crystal	symmetry	functional	onset of direct absorption at 1 per μm [eV]	calculated onset above band gap [eV]	onset of direct absorption at 10 per μm [eV]	direct absorption at 589 nm [per μm]	efficiency of an ideal solar cell 0.5 μm thick by direct absorption [%]
Ag₃UI₂F₆	C2/m	r2SCAN+U shifted to the HSE06 gap	3.18	0.29	5.12	0.00	3.1
CdGa₂Br₂Cl₂	C2/m	r2SCAN+rVV10 shifted to the HSE06 gap	3.54	0.26	3.84	0.00	1.3